Calculated properties

We ran DFT (PBEsol) on Mg2Pd5Ga3 in R-3m and found that its net moment is 0.00 μB/atom. We ran r²SCAN+rVV10 on Li5Pb6 in Immm, No. 71 and found that its net moment is 0.00 μB/atom.